Computed values

Crystal & Method & Remark & Energy of the N interstitial relative to the lowest-energy N configuration there [eV] \\
\hline
N diffusion along the Σ5 (310)[001] symmetric tilt grain boundary in fcc Rh & PBEsol & the same calculation in r2SCAN missed its lab check & 0.00 \\